According to LAK on r2SCAN geometries, an In atom (bonded to 5 O; 3.77 Å from the defect) at an O vacancy (charge 0; the missing O was bonded to 1 Ga and 3 Zn; nearest metals Ga at 1.6 Å, Zn at 1.8 Å, Zn at 1.8 Å, Zn at 3.1 Å and Ga at 3.4 Å) in amorphous InGaZnO4 (cooled at 3 K/ps) (remark: such values missed their lab check, which had only other elements; a learned potential made the glass) has a ¹¹⁵In quadrupolar coupling constant C_Q of 266 MHz.